## monoclinic HfO$_2$, pair made of a native O interstitial and Si substituting for Hf ($\mathrm{O_{i}}$–$\mathrm{Si_{Hf}}$), charge -1, spin 1/2, about C1 symmetry, nucleus: Hf with 7 O at 2.06 to 2.20 Å, 2.14 Å from the atom with the most spin
DD-PBE0 on HSE06 geometries results
remark: this charge is never the stable one
Voronoi atomic spin population ρ: -0.001 electrons

## θ-Al$_2$O$_3$ [C2/m, no. 12], oxygen–aluminum divacancy ($\mathrm{V_{O}}$–$\mathrm{V_{Al}}$), charge 0, spin 1/2, on the Al site with 4 O at a mean 1.77 Å and the O site with 3 Al at a mean 1.83 Å, about Cs symmetry, nucleus: Al with 6 O at 1.85 to 2.04 Å, 1.89 Å from the atom with the most spin, mean of 2 alike
HSE06 results
remark: the isotropic part lacks core polarization
²⁷Al principal hyperfine constant A$_{ii}$ (smallest in magnitude): -22.2 MHz
²⁷Al principal hyperfine constant A$_{ii}$ (middle in magnitude): -25.8 MHz
largest-magnitude principal component of A(²⁷Al): -26.0 MHz

## Si$_{0.5}$Ge$_{0.5}$(100) 2×1 with a single F bonded to each dimer atom, etch step H(g) → H (on the site's own Si), with the surface's Ge-Si parted (the first reaction of H• near the Si-Ge dimer bond of (*Ge)2(*GeF)SiF), bonded neighbors of one Si in the initial state: F (1.59 Å), Ge (2.38 Å), Ge (2.39 Å), Ge (2.46 Å), lateral cell area 1.22 nm²
r2SCAN+rVV10 results
remark: this method missed its lab check on barriers; another bond may react more easily; no saddle was found; one random arrangement of the alloy; semilocal DFT tends to lower or remove radicals' barriers
activation barrier relative to the initial state: 0.00 eV

## Al$_2$O$_3$ on (0001) Al$_{0.25}$Ga$_{0.75}$N, O vacancy (charge +2; 3.2 Å into the amorphous Al2O3 from the interface at the N face (000-1) of Al0.25Ga0.75N; nearest its centre are O at 2.4 Å, Al at 2.4 Å and Al at 2.5 Å) in a stack
PBEsol on HSE06 geometries results
remark: atoms' shifts narrowly missed their lab check; one small model of the interface; the glass has partly ordered; includes a wider rearrangement of the stack; atoms move off their sites
defect-induced initial-state Al 2p core-level shift for one atom 2.7 Å from the defect center: 0.10 eV
defect-induced initial-state O 1s core-level shift for one atom 2.8 Å from the defect center: 0.73 eV
defect-induced initial-state Al 2p core-level shift for one atom 2.8 Å from the defect center: 0.76 eV
defect-induced ΔE$_B$(O 1s) (initial state, averaged over 2 atoms 2.9 Å from the defect center): 0.58 eV
defect-induced chemical shift of the oxygen 1s binding energy (initial state, one atom, lower-valued of 2 environments at 3.0 Å from the defect centre): 0.59 eV
initial-state ΔBE(O 1s) due to the defect (single atom, higher ΔBE of 2 site types 3.0 Å from defect center): 0.73 eV

## the aqueous cleavage of the Si-N bond of Si(NHSiH3)2(OH)-NHSiH3 (a cluster model of silicon nitride) by OH⁻, 3 further explicit waters, etchant at 1 mol/L, associative path
LC-ωPBE-D3(BJ)/SMD//B3LYP-D4 results
remark: this method missed its lab check
free energy of the pre-reaction complex with respect to the isolated reactants at 25 °C: -6.6 kJ mol⁻¹
Gibbs energy of activation Δ‡G for TS1 measured from the isolated reactants (formation of the Si-O bond, 25 °C): 55.5 kJ mol⁻¹
Gibbs free energy of the first intermediate (adduct) relative to the separated reactants at 25 °C: 27.5 kJ mol⁻¹
ΔG(separated reactants → TS2) at 25 °C (H transfer): 55.6 kJ mol⁻¹
second-intermediate free energy referenced to the free reactants (adduct, 25 °C): 57.4 kJ mol⁻¹
G$_{rel}$ of the product complex (25 °C, reference: infinitely separated reactants): -29.3 kJ mol⁻¹

## cubic GaP [F$\bar{4}$3m, no. 216], antiphase boundary on (110), slid off the ideal structure parallel to the fault plane, biaxially compressed by 2% in that plane
LDA on r2SCAN geometries results
remark: not checked against measurements
fault energy per unit area: 521 mJ/m²

## the aqueous oxidation of the Ge-Ge bond of Ge(GeH3)(OH)2-GeH3 (a cluster model of germanium) by HOCl, 3 further explicit waters, etchant at 1 mol/L, multistep oxidation
r2SCAN-D4/SMD//B3LYP-D4 results
remark: this method missed its lab check; B3LYP-D4 and ωB97M-V disagree, so the saddle may be misplaced; ωB97M-V's barriers for Ge and SiGe are far above those from measured etch rates
ΔG‡ at 25 °C (maximum rise in G from the reactants or any prior minimum): 55.3 kJ mol⁻¹
log10 of the per-bond transition state theory rate in s⁻¹ at 25 °C in 1 M etchant: 3.1

## surface reaction MoO(NH)(ads) → Mo(NH)(ads) + O(ads) on the Mo/N-terminated (001) plane of β-Mo$_2$N
harmonic transition-state theory on optB88-vdW//rev-vdW-DF2 results
remark: the same calculation in rev-vdW-DF2 missed its lab check on barriers; the program warned about an electronic state; the saddle has no imaginary mode on a rigid slab
log10(k$_{rev}$/s⁻¹) at 300 °C, per site at unit coverages: 8.2

## the gas-phase reaction GaF3(PMe3) → GaF3 + PMe3
a collision-limit estimate on ωB97M(2)//PBE0-D3(BJ) results
remark: not checked against measurements
log10 of the upper limit to the high-pressure-limit rate constant (s⁻¹) at 200 °C: 0.2
log10 of the upper limit to the high-pressure-limit rate constant (s⁻¹) at 300 °C: 3.3
log10 of the upper limit to the high-pressure-limit rate constant (s⁻¹) at 400 °C: 5.4

## a C dangling bond (backed by three Si) near the interface of SiO2 on the polar faces of 4H-SiC, 0.8 Å into the 4H-SiC from interface 2, the C face, (000-1), of 4H-SiC against SiO2, total charge 0, reaction: C-H → bare C + H on a nearby anion
r2SCAN + harmonic transition-state theory results
remark: one path at one site in one model; only H's modes are counted; no tunnelling; the same calculation in HSE06 missed its lab check
H/D KIE for the forward step at 125 °C: 3.2
H/D KIE for the forward step at 400 °C: 2.1

## SiBr$_2$N(CH$_3$)$_2$(ads) → N(CH$_3$)$_2$(ads) + SiBr$_2$(ads) on Si-terminated t-MoSi$_2$(112)
harmonic transition-state theory on r2SCAN+rVV10//rev-vdW-DF2 results
remark: the same calculation in rev-vdW-DF2 missed its lab check on barriers
base-10 logarithm of the forward reaction rate constant in s⁻¹ at 200 °C: 9.7
base-10 logarithm of the forward reaction rate constant in s⁻¹ at 300 °C: 10.3
base-10 logarithm of the forward reaction rate constant in s⁻¹ at 400 °C: 10.8
log10(k$_{rev}$/s⁻¹) at 300 °C, per site at unit coverages: 9.8

## gaseous NbBr, name: niobium monobromide
binary-encounter-Bethe (BEB) theory on Hartree-Fock orbitals with an ωB97M-V threshold results
remark: not checked against measurements; Hartree-Fock's electronic state may differ from DFT's
total electron-impact ionization cross section at 8 eV: 0.160 Å²
total electron-impact ionization cross section at 10 eV: 0.706 Å²
total electron-impact ionization cross section at 12 eV: 1.76 Å²
total electron-impact ionization cross section at 15 eV: 3.81 Å²
total electron-impact ionization cross section at 20 eV: 6.30 Å²
total electron-impact ionization cross section at 30 eV: 8.82 Å²